Calculated properties

We ran r2SCAN on C8 Nb4 Ti3 W1 in No. 166 and found that its density is 7.71 g cm⁻³, its crystal binding energy relative to isolated atoms is 7.50 eV/atom and its density of states at the Fermi level is 0.316 per eV per atom. When ZrNb7 in P4/mmm is calculated with r2SCAN, the net magnetization is 0.00 μB per atom. We ran HSE06 on Cd2GeAs4 in Pnma and found that its theoretical smallest direct band-gap energy E_g,dir is 1.00 eV and its theoretical electronic band gap E_g with SOC included is 0.74 eV. We ran r2SCAN+rVV10 on As1 In1 Mg5 in No. 123 and found that its net magnetization is 0.00 μB per atom.